Simulation summary

h-YInO3, O monovacancy (V_O), 6c site (0.31, 0, 0.1); HSE (remark: further charges may be stable); emission FWHM at 300 K for hole capture in charge state +1: 0.63 eV